Compound, Space group, System, Theory, Remark, Formation energy [eV per atom]
Nb2CSn MAX phase, P63/mmc, -, LDA, doubtful: it includes the strain energy of another functional's geometry, -0.52
TaNbCN, P4/mmm, -, GGA-PBE, -, -0.78
BTaC2, R3m, -, r²SCAN, doubtful: it includes the strain energy of another functional's geometry, 0.47
GdYPt2Pb2, R3m, -, PET-OMat-S (machine-learned potential), -, -0.81
NbV2MoO6, R3, -, PW91, doubtful: it includes the strain energy of another functional's geometry, -2.30
NaPbZrNbO6, F-43m, -, SevenNet-0 (machine-learned potential), -, -2.42
Ni3Cu3Sn2, R-3m, -, r²SCAN, doubtful: it includes the strain energy of another functional's geometry, -0.01
Rb4MnNi2O6, C2/m, -, PBE+U, -, -1.44
ordered AlSe0.25S0.75, P-3m1, P-3m1 order with 17% unlike pairs, PET-OMat-S+D3(BJ) (machine-learned potential), -, -0.84
TaTe2, R-3m, -, PET-OMat-S (machine-learned potential), doubtful: it includes the strain energy of another functional's geometry, -0.31
TiTaCo2, Pmm2, -, GGA-PBEsol, doubtful: it includes the strain energy of another functional's geometry, -0.28
BaSrAl7Ge, P4mm, -, GGA-PBE, -, -0.26
SbBN2, P-6m2, -, rev-vdW-DF2, -, 1.46
ordered W0.5Mo0.5O3, P4mm, -, r²SCAN, doubtful: it includes the strain energy of another functional's geometry, -2.17
La3YO6, Cm, -, GGA-PBE, doubtful: it includes the strain energy of another functional's geometry, -3.32
SnPbSi2P2As2, Cm, -, GGA-PBEsol, -, 0.00
Ba2BiIrO6, Fm-3m, -, GGA-PBEsol, -, -1.78
NbRh, Pmma, -, TPSS, doubtful: it includes the strain energy of another functional's geometry, -0.36
W3ZrSSe7, P3m1, -, PBE+D3(BJ), -, -0.70
CaLa4HgSe8, I-4, -, GGA-PBE, -, -1.72
CuZnO2, P4/mmm, -, GGA-PBE, -, -0.86
CaCo2SnO6, R32, -, GGA-PBEsol, -, -1.57
Zr4Co13C4, Cmmm, -, GGA-PBE, -, -0.20
Ba2Pd4PBi3, P4mm, -, PET-OMat-S (machine-learned potential), -, -0.56
Ga4Al2P5As, Pmm2, -, GGA-PBEsol, -, -0.44
HfMo2N3, P6_3/mmc, -, SevenNet-l3i5 (machine-learned potential), -, -0.73
TaMoSe4, -, 2D slab, GGA-PBE, -, -0.73
ordered Pd2Ge0.5Si0.5, P-6m2, -, GGA-PBE, -, -0.44
GaAl2P3, Cmcm, -, PET-OMat-S (machine-learned potential), -, -0.26
Ni2InGe, Fm-3m, -, GGA-PBE, -, -0.04
HfZrMoNb2N5, Imm2, -, r²SCAN, doubtful: it includes the strain energy of another functional's geometry, -1.33
AgInMo2O8, I-4, -, GGA-PBEsol, doubtful: it includes the strain energy of another functional's geometry, -1.62